Compound; Symmetry; Case; Method; Remark; Result
multilayer WSe2 with 4 layers arranged as AbA–BcB–CaC–AcA; -; stacking order: bottom → top, anions: uppercase; optB86b-vdW; not checked against measurements; "spacing between the facing atomic planes of layers 1 and 2 (from the bottom) 3.198 Å; spacing between the facing atomic planes of layers 2 and 3 (from the bottom) 3.198 Å; spacing between the facing atomic planes of layers 3 and 4 (from the bottom) 3.189 Å"
hydroxylated α-cristobalite SiO2(101) with 4.9 single silanols per nm²; -; "reaction O-Zr(C5H5)(NMe2)2* → O-Zr(C5H5)(NMeCH2)* + HNMe2 (hydrogen transfer between ligands; following O-H* + ZrCp(NMe2)3 → O-Zr(C5H5)(NMe2)2* + HNMe2; the grafted Zr is bonded to one O of the surface), lateral cell area of 1.63 nm²"; transition-state theory on r2SCAN+rVV10; not checked against measurements; "log10 of the rate constant of crossing the barrier in s⁻¹ (100 °C) -5.5; log10 of the rate constant of crossing the barrier in s⁻¹ (200 °C) -1.6; log10 of the rate constant of crossing the barrier in s⁻¹ (300 °C) 1.0; log10 of the rate constant of crossing the barrier in s⁻¹ (400 °C) 2.8"
Hf-doped rocksalt AlN with Hf on 6.25% of cation sites and charge-compensating cation vacancies on 2.08%; -; zero pressure, one Al44Hf3N48 SQS; r2SCAN; not checked against measurements; lattice constant a 4.087 Å
gallium(III) antimonide (GaSb); -; silicon replacing antimony, using elemental reference phases for the atomic chemical potentials; rev-vdW-DF2 with HSE06 band edges; "an unsure finite-size correction; not checked against measurements"; "formation energy with Fermi level in mid gap 0.24 eV; most stable charge with Fermi level in mid gap -1 e"
cobalt monosilicide (CoSi); P2_13; free-standing (100) slab, 1.75 nm thick,, thickness 32 atomic layers, two mixed Co/Si surfaces, each cut 1.32 Å above the underlying Co/Si layer; r2SCAN; magnetic here, unlike the bulk, perhaps spuriously; "relaxed interlayer spacing (layers 1 and 2 from the top) 0.153 Å; relaxed interlayer spacing (layers 2 and 3 from the top) 1.198 Å; relaxed interlayer spacing (layers 3 and 4 from the top, negative as they have swapped) -0.091 Å"
a-InGaZnO (In:Ga:Zn = 1:2:1); -; "15 O atoms (those within 4 Å of the defect) at an O vacancy holding one H (charge -1; as H on metal; the missing O was bonded to 1 In, 2 Ga and 1 Zn; nearest metals Ga at 1.6 Å, In at 1.8 Å, Ga at 2.1 Å, Zn at 2.6 Å and Zn at 3.6 Å)"; r2SCAN; "not checked against measurements; a learned potential made the glass; metals trap two of the electrons, and in HSE06 such forms are almost never as stable as charge +1; without the cell's charged background, about 0.2 eV higher per unit of positive charge"; mean initial-state O 1s binding-energy shift (relative to the same atoms without the defect) -0.13 eV
Al(111) with 8.2 H/nm² on the terrace; -; etch step *AlH2 + *H → AlH3(g) (the Al is an adatom, and takes H from the terrace), A = 1.10 nm² per surface cell; r2SCAN+rVV10; -; zero-point correction to the reaction energy (to the separated products) -0.07 eV
surface-hydroxylated anatase TiO2(001) (4.7 OH_t/nm²); -; "O atom (in C9H21O6Ti; bonded to 2 O) of the adsorbed product of the step O-Ti(OiPr)3* + O3 → O-Ti(OiPr)2(OCMe2-OOOH)* (earlier: Ti(OiPr)4 binds at O-H and loses OiPr as iPrOH), adsorbed at a surface density of 0.78 × 10¹⁴ per cm²"; r2SCAN ΔSCF on r2SCAN+rVV10 geometries; "not checked against measurements; the real surface's full reconstruction is left out; the product may have lower forms; less sure, as electrons probably drifted into a level that the hole pulls down"; "core-level O 1s binding-energy shift (relative to O bonded to 2 O in gaseous O3) -7.51 eV; final-state (screening) part of the O 1s shift (relative to O bonded to 2 O in gaseous O3) -2.78 eV"
amorphous Si3N4 film surface with NH2 and NH site densities of 4.3 and 4.3 nm⁻², respectively; -; "reaction N-H* + Ru(tmm)(CO)3 → N-Ru(CO)3(tmm·H)* (Ru(tmm)(CO)3 = tricarbonyl(trimethylenemethane)ruthenium) at a full inhibitor layer of benzoic acid (bound by PhCOOH + NH2* → C7H5O2* + NH3; 4.3 per nm²), slab cell with a surface area of 1.16 nm²"; HSE06-D3(BJ)//r2SCAN+rVV10; "not checked against measurements; from a constrained structure, not a true saddle; its edge-sharing tetrahedra may be unusually reactive; one patch of a glass that a learned potential made; the slab has a lower form"; "transition-state energy (relative to the separated reactants) 4.79 eV; activation barrier (from the adsorbed state) 5.33 eV; shift of the transition-state energy by the inhibitor (inhibited less uninhibited surface, each at its best site) 4.44 eV"
the aqueous cleavage of the Si-N bond of Si(NH2)F2-NHSiH3 (a cluster model of silicon nitride) by H3PO4; -; 3 further explicit waters, etchant at 1 mol/L, associative path; r2SCAN-D4/SMD//B3LYP-D4; "this method missed its lab check; the change with temperature is unreliable; probably overstates the barrier, as another protonated group would leave first; ωB97M-V's Si-N barriers are far below those from measured etch rates"; "log10 of the Eyring rate per bond in s⁻¹ (80 °C, 1 mol/L of etchant) 7.2; log10 of the Eyring rate per bond in s⁻¹ (160 °C, 1 mol/L of etchant) 6.7"
elemental silicon (Si); -; substitutional indium atom paired with a substitutional gold atom, total spin moment of 2 μB in the 0 charge state and 1 μB in the -1 charge state; r2SCAN; "the spin is unsure; a lower electronic state was found; such energies were too low in their lab check"; "vertical emission energy if radiative (electron capture at charge 0) 0.21 eV; vertical photoionization energy (electron release from charge -1) 0.40 eV; vertical emission energy if radiative (hole capture at charge -1) 0.38 eV; vertical photoionization energy (hole release from charge 0) 0.57 eV"
gas-phase reaction TiI4 + HF → TiFI3 + HI; -; -; transition-state theory on r2SCAN-D4//PBE0-D3(BJ); "not checked against measurements; the barrier from the reactants' complex may be much higher"; "log10 of the rate per molecule in s⁻¹ under 100 Pa of the co-reactant (200 °C) 1.3; log10 of the rate per molecule in s⁻¹ under 100 Pa of the co-reactant (300 °C) 1.7; log10 of the rate per molecule in s⁻¹ under 100 Pa of the co-reactant (400 °C) 2.0"
a-InGaZnO (In:Ga:Zn = 3:1:1); -; "O atom (bonded to 3 In and 1 Zn; 3.88 Å from the defect) at interstitial H (charge -1; as H on metal; nearest metals Ga at 1.6 Å, Ga at 2.1 Å, Ga at 3.1 Å, In at 3.2 Å and In at 3.2 Å)"; HSE06 on r2SCAN geometries; "such values missed their lab check; a learned potential made the glass; usually not the lowest form at this charge"; quadrupole coupling C_Q of ¹⁷O 4.16 MHz
GeO2 in the amorphous state; -; reaction Ge-O + H2 → Ge-H + H-O of one molecule with one Ge-O bond, for one representative 1.75 Å Ge–O bond, attacked Ge coordinated by 4 O, leaving O by 2 Ge, Ge–O–Ge angle 132°; r2SCAN+rVV10; "not checked against measurements; a learned potential made the glass"; energy of the molecule beside the bond before it reacts (relative to the free gas and the empty glass) -0.08 eV
Ru2Si; Pnma; Ru_Si–Si_i defect pair, most stable of the geometries considered; PBEsol + dilute-defect thermodynamics with r2SCAN vibrations; not checked against measurements; "log10 of the equilibrium concentration per lattice site at 400 °C (stoichiometric crystal) -24.4; log10 of the equilibrium concentration per lattice site at 400 °C (0.2 at.% excess Ru) -22.9; log10 of the equilibrium concentration per lattice site at 400 °C (0.2 at.% excess Si) -26.0"
Ni(tmeda)Cl2 adsorbed on Al/Ni-terminated NiAl(110) precovered with 12.2 Al per nm²; -; 1.64 nm² cell, tmeda: tetramethylethylenediamine; rev-vdW-DF2; "this method missed its lab check on clean surfaces; an adsorbed state may be short-lived; it may split as it lands"; "adsorption energy (negative if bound) -2.01 eV; change in adsorption energy from the clean surface (positive if weaker) -0.39 eV"